Computed values

formula  space group  system  method  result
V<sub>2</sub>Mg<sub>3</sub>O<sub>8</sub>  Cmce  -  r²SCAN+U  formation energy -2.77 eV per atom
AgLaSb<sub>2</sub>  P4/nmm  neutral point defect V<sub>La</sub>  r²SCAN+rVV10  change of the net moment by a vacancy 0.00 μB
WGd<sub>2</sub>O<sub>6</sub>  P2<sub>1</sub>2<sub>1</sub>2<sub>1</sub>  -  DFT-HSE06  theoretical band gap 4.95 eV
Bi<sub>2</sub>SnRh<sub>3</sub>  Cmcm  -  DFT-r2SCAN  bulk modulus 134 GPa
Cu<sub>4</sub>TlSe<sub>3</sub>  P4/mmm  -  r²SCAN+rVV10  shear modulus 20 GPa; Young's modulus 53 GPa
K2Sn2S3  I213  (310) surface  r²SCAN+rVV10  surface energy 0.29 J/m²
Sc<sub>5</sub>Gd<sub>3</sub>O<sub>12</sub>  Ia-3d  -  DFT-r2SCAN  bulk modulus 145 GPa
Dy<sub>6</sub>TlS<sub>4</sub>  Cmcm  -  DFT-r2SCAN  density 8.47 g/cm³; energy above competing phases -10 meV/atom; states at Fermi level 0.43 per eV per atom